- α-tungsten, (111) surface, film thickness 7.4 Å: RPBE D(E) averaged from about 0.2 eV below to about 0.2 eV above EF 0.904 states/eV per atom
- ordered Mg₀.₅Cd₀.₅Ga₂O₄ in F-43m, #216, neutral Cd_Ga, 28-atom cell, chemical potentials of the pure elements: LDA (remark: doubtful: it includes the strain energy of another functional's geometry) formation enthalpy 4.1 eV
- intermetallic Al₂Cd in I4/mmm, #139, neutral Al_Cd, 27-atom cell, Cd-rich growth conditions: PBE formation enthalpy -0.3 eV
- zinc-blende gallium arsenide: PBE unit-cell edge length a 5.768 angstrom, mass per unit volume 5.007 g/cm3, average nearest-neighbour interatomic distance 2.498 angstrom, closest atom–atom distance 2.498 angstrom; vs lab value: a = 5.65 Å (300 K), density 5.317 g/cm³ (zincblende, 300 K)
- Sc₃AlIn₂N₆ (scandium aluminum indium nitride) in C2/m, #12: LDA closest atom–atom distance 2.066 angstrom
- ordered Cd₀.₂Mg₀.₅Zn₀.₃Te in Pm, #6: LDA (remark: doubtful: it includes the strain energy of another functional's geometry) formation energy referenced to the R3m phases of CdZn₄Te₅ and CdMg₄Te₅ 11.65 meV per atom
- In₃P₂Sb in P3m1, #156, Ge_Sb, 1 out of 4: r2SCAN (remark: doubtful: the moment doesn't fit the electron count, so bands are partly filled on this k-mesh) net spin magnetisation per cell 0.555 μ_B, largest single-site spin moment (m_max) 0.086 μ_B
- cuprite copper(I) oxide: PBEsol unit-cell edge length a 4.226 angstrom, mass per unit volume 6.298 g/cm3, average nearest-neighbour interatomic distance 1.830 angstrom, closest atom–atom distance 1.830 angstrom; vs lab value: a = 4.26 Å (cubic), density 6 g/cm³ (cubic, 298 K)
- α-quartz-type beryllium fluoride, (0001) surface, film thickness 5.3 Å: PBE+D3 E_vac − E_VBM 9.6 eV
- chlorargyrite (silver chloride), (001) surface, film thickness 5.5 Å: GLLB-SC computed band-gap energy 3.2 eV; vs lab value: bulk AgCl (Fm-3m): band gap 3.33 eV
- zinc-blende cobalt mononitride, (110) surface, film thickness 7.5 Å: PW91 electron work function 5.2 eV
- MgO (magnesium oxide) in R-3m, #166, neutral Oᵢ, -2.4% biaxial (111) strain, 32-atom supercell, Mg-rich conditions: LAK (remark: doubtful: it includes the strain energy of another functional's geometry) formation enthalpy 8.6 eV
- fluorite-type cobalt disilicide, (111) surface, film thickness 15.3 Å: LDA D(E) averaged from about 0.2 eV below to about 0.2 eV above EF 0.472 states/eV per atom
- ordered AlP₀.₅As₀.₅ in P3m1, #156, (11-20) surface, film thickness 11.9 Å: HSE06 E_vac − E_VBM 5.9 eV
- ordered Ta₀.₅Nb₀.₅P₂ in Cm, #8, neutral Ta_Nb, 36-atom cell, chemical potentials of the pure elements: TPSS (remark: doubtful: it includes the strain energy of another functional's geometry) formation enthalpy 0.0 eV
- Ga₂AlP₂As in P3m1, #156, (11-20) surface, film thickness 5.9 Å: PBE0@PBE E_vac − E_CBM 4.5 eV